{"compound": "single In interstitial in amorphous SiOₓ, x = 1.5", "system": "charge state +1, EF at midgap, averaged over the lowest-energy site of each cell", "method": "r2SCAN+rVV10 on r2SCAN geometries", "remark": "not checked against measurements; the glass is a bond-switching model", "solution energy relative to bulk In [eV]": 1.06, "E_sol vs. isolated In atom [eV]": -1.58}
{"compound": "interstitial Cu atom in a-SiC:H with 42% H", "system": "charge state -1, EF at midgap, averaged over the lowest-energy site of each cell", "method": "PBEsol on r2SCAN geometries", "remark": "not checked against measurements; the glass is a bond-switching model", "solution energy relative to bulk Cu [eV]": 1.71, "E_sol vs. isolated Cu atom [eV]": -2.36}
{"compound": "Al atom inserted into amorphous HfO2", "system": "charge state +3, EF at midgap, averaged over the lowest-energy site of each cell", "method": "DFT-r2SCAN", "remark": "not checked against measurements; a learned potential made the glass; the glass settled further in some cells", "solution energy relative to bulk Al [eV]": -3.23, "E_sol vs. isolated Al atom [eV]": -6.81}
{"compound": "hexagonal tungsten carbide", "space_group": "P-6m2, no. 187", "system": "Mn atom occupying a W lattice site, chemical potentials bounded by the elemental phases or spontaneous vacancy formation, competing compounds not considered", "method": "optB86b-vdW on r2SCAN geometries", "remark": "not checked against measurements", "dissolution energy of Mn from bulk Mn (W-rich) [eV]": 1.09, "dissolution energy of Mn from bulk Mn (C-rich) [eV]": 0.60}
{"compound": "extra Li atom in borosilicate glass with four B to 15 Si", "system": "q = 0, average of the lowest-energy sites of the cells", "method": "DFT-r2SCAN", "remark": "not checked against measurements; the glass is a bond-switching model; charge or spin leaves the guest in some cells", "solution energy relative to bulk Li [eV]": 0.51, "E_sol vs. isolated Li atom [eV]": -1.07}
{"compound": "cubic scandium trialuminide", "space_group": "Pm-3m, no. 221", "system": "Ag atom occupying a Sc lattice site", "method": "optB86b-vdW on r2SCAN geometries", "remark": "not checked against measurements", "solution energy of Ag relative to bulk Ag and bulk Sc [eV]": 2.82}
{"compound": "borophosphosilicate glass (Si28B6P4O75, B:P:Si = 3:2:14)", "system": "one CO2 molecule, energetically preferred site in one glass model, centered 2.88 Å from the nearest atom of the unperturbed network, closest approach O–B at 2.71 Å", "method": "rev-vdW-DF2 on r2SCAN+rVV10 geometries", "remark": "not checked against measurements; the glass is a bond-switching model", "insertion energy (from the gas phase, negative when bound) [eV]": -0.25}
{"compound": "cubic purple gold", "space_group": "Fm-3m, no. 225", "system": "V_Al–O complex, O with 3 Al neighbors, one Au vacates its site to form the antisite Au_Al, incl. vacancy formation, μ_O from O2(g), μ_Al from pure Al", "method": "r2SCAN+rVV10 on rescaled r2SCAN geometries", "remark": "not checked against measurements", "heat of solution without zero-point correction [eV]": -0.94, "heat of solution with the ZPE correction calculated in r2SCAN [eV]": -0.92}